We ran DFT (PBEsol) on orthorhombic Hf4Bi2NaKO12 in Pmm2 (biaxial ε∥ = -0.5%, (100) plane) and found that its electron effective mass is 0.51 electron masses.
When tetragonal NbVLi2O6 in P4/m (in the unit cell of Li2TaNbO6) is calculated with DFT (r2SCAN) (remark: doubtful), the electron effective mass is 0.53 electron masses.